First-principles data

monoclinic hafnium oxide (space group No. 14), Ti-vacancy pair (Ti_Hf–V_O), charge -2, spin 1, on the O site with 4 Hf at a mean 2.20 Å, about C1 symmetry, nucleus: Hf with 7 O at 2.08 to 2.27 Å, 3.39 Å from the atom with the most spin / HSE06 (remark: hardly checked against measurements for such a metal; the isotropic part lacks core polarization) / ¹⁷⁷Hf A-tensor eigenvalue of smallest magnitude 4.62 MHz / hafnium-177 hyperfine interaction tensor eigenvalue with the middle absolute value 4.89 MHz / largest-magnitude principal value of the ¹⁷⁷Hf hyperfine tensor 5.07 MHz